crystal; case; method; remark; result
Cl-terminated Si(001)-(2×1) under +3.0% biaxial strain; "reaction Ge (second layer) + Si (top layer) → Ge (top layer) + Si (second layer) (direct exchange between the top two layers; the two bonded atoms swap places directly, with no adatom or vacancy to help), cell cross-section 2.51 nm² parallel to the surface"; transition-state theory on HSE06-D3(BJ)//r2SCAN+rVV10; not checked against measurements; "log k (base 10, s⁻¹), 400 °C -14.0; log k (base 10, s⁻¹), 600 °C -7.7; log k (base 10, s⁻¹), 800 °C -3.7; log k (base 10, s⁻¹), 1000 °C -1.0"
amorphous SiO2 with 4.1×10¹⁴ OH/cm²; "reaction O-H* + (O)2SiH(NMe2)* → (O)3SiH* + HNMe2 (later ligand exchange; following O-H* + SiH(NMe2)3 → O-SiH(NMe2)2* + HNMe2 and then O-H* + O-SiH(NMe2)2* → (O)2SiH(NMe2)* + HNMe2; the grafted Si is bonded to two O of the surface), cell cross-section 1.45 nm² parallel to the surface"; transition-state theory on r2SCAN+rVV10; "this method missed its lab check on barriers; may be largely strain; one patch of a glass that a learned potential made; the products lie above the transition state"; "log k (base 10, s⁻¹), 100 °C 3.7; log k (base 10, s⁻¹), 200 °C 5.4; log k (base 10, s⁻¹), 300 °C 6.5; log k (base 10, s⁻¹), 400 °C 7.3"
otherwise clean Si(001)-2×1; reaction H* + H* → H2(g) (recombinative desorption) at the two atoms of one dimer (Si-H and C-H), 2.36 nm² cell; transition-state theory on HSE06-D3(BJ)//r2SCAN+rVV10; r2SCAN+rVV10 missed its lab check on barriers; "log k (base 10, s⁻¹), 400 °C -6.7; log k (base 10, s⁻¹), 600 °C -2.0; log k (base 10, s⁻¹), 800 °C 0.9; log k (base 10, s⁻¹), 1000 °C 3.0"
unpassivated, adsorbate-free Si(001) surface, 2×1; reaction H2S(g) → SH* + H* (dissociative adsorption) at the two atoms of one dimer (bare Si and bare Si), cell cross-section 2.36 nm² parallel to the surface; transition-state theory on RPBE//r2SCAN+rVV10; r2SCAN+rVV10 missed its lab check on barriers; "base-10 logarithm of the rate constant (s⁻¹) at 400 °C, with the adsorbed state as the initial state 11.6; base-10 logarithm of the rate constant (s⁻¹) at 600 °C, with the adsorbed state as the initial state 11.8; base-10 logarithm of the rate constant (s⁻¹) at 800 °C, with the adsorbed state as the initial state 12.0; base-10 logarithm of the rate constant (s⁻¹) at 1000 °C, with the adsorbed state as the initial state 12.1"